Simulation summary

With r2SCAN, we obtain for ScCrS3 (P6322) a K0 of 91 GPa. With r2SCAN+rVV10, we obtain for triclinic ScZr₂SiP₂S₁₂Cl (P-1, no. 2) a K0 of 18 GPa. Calculations on tetragonal MgVSiO₄ (P4₁22, no. 91) with r2SCAN yield a K0 of 197 GPa. Calculations on rhombohedral Ba₂Ag₂PbBi₂Mg₂Te₆ (R-3m, no. 166) with r2SCAN+rVV10 yield a K0 of 30 GPa. Calculations on monoclinic BNO₄ (P2₁/c, no. 14) with r2SCAN+rVV10 yield a K0 of 16 GPa. With r2SCAN, we obtain for orthorhombic LaFe₅P₃ (Cmcm, no. 63) a K0 of 116 GPa. Calculations on CdMn2UO6 (Ibca) with r2SCAN+U yield a K0 of 117 GPa. With r2SCAN, we obtain for tetragonal Fe₈Rh₃Pd (P4/mmm, no. 123) a K0 of 193 GPa. Calculations on ZnSi3P2 (I-4m2) with LAK yield a K0 of 93 GPa. Calculations on cubic Ta₂ReOs₃Al₂ (Pn-3m, no. 224) with r2SCAN yield a K0 of 285 GPa. Calculations on monoclinic MgB₂O₄ (C2/c, no. 15) with r2SCAN yield a K0 of 71 GPa. With r2SCAN, we obtain for hexagonal ordered NiSb₀.₂₅As₀.₇₅ (P-6m2, no. 187) a K0 of 141 GPa. With r2SCAN+rVV10, we obtain for Cs3In5Ga4 (I-4m2) a K0 of 33 GPa. With r2SCAN+rVV10, we obtain for rhombohedral TlLaTe₂ (R-3m, no. 166) a K0 of 33 GPa. Calculations on Mn2Os2O7 (I4122) with r2SCAN yield a K0 of 152 GPa. Calculations on cubic CrSeBr (F-43m, no. 216) with r2SCAN+rVV10 yield a K0 of 35 GPa.